DFT results

* Ga on Si's site near the interface of SiO2 on the polar faces of Al0.25Ga0.75N, 1.2 Å into the amorphous SiO2 from interface 2, the N face, (000-1), of Al0.25Ga0.75N against SiO2, at a site bonded to 1 N + 3 O: hybrid DFT (HSE06) (remark: one site in one model; a metastable level; includes a wider rearrangement of the stack; involves a charge at which the stack's own anions bond to each other; this method missed its lab check) defect transition level (+1/0) above EV of Al₀.₂₅Ga₀.₇₅N 2.23 eV, distance below the Al₀.₂₅Ga₀.₇₅N CBM of the Fermi level at which charge states +1 and 0 have equal formation energy 1.49 eV, +1/0 trap level above the valence band edge of amorphous SiO₂ 3.09 eV, trap depth below the conduction band of amorphous SiO₂, +1/0 transition 4.39 eV
* •N≡Si2Ga dangling bond with the N replaced by O, near the interface of Si₃N₄ on polar-face Al₀.₂₅Ga₀.₇₅N, 1.4 Å into amorphous Si₃N₄ from interface 1 (metal-polar Al₀.₂₅Ga₀.₇₅N(0001)/Si₃N₄): hybrid DFT (HSE06) (remark: one site in one model; one charge is only metastable; the defect moves or rebonds away from this site; its depth differs with its charge; this method missed its lab check) defect transition level (0/-2) above EV of Al₀.₂₅Ga₀.₇₅N 3.83 eV
* Si on Ga's site with added H near the interface of Al2O3 on Al0.25Ga0.75N(0001), 3.4 Å into the Al0.25Ga0.75N from interface 1, the Ga face, (0001), of Al0.25Ga0.75N against Al2O3: HISS (remark: one site in one model; a metastable level in HSE06; the passivant doesn't stay bonded at the defect; the same calculation in HSE06 missed its lab check) defect transition level (+2/+1) above EV of Al₀.₂₅Ga₀.₇₅N 3.51 eV, defect transition level (+1/0) above EV of Al₀.₂₅Ga₀.₇₅N 2.76 eV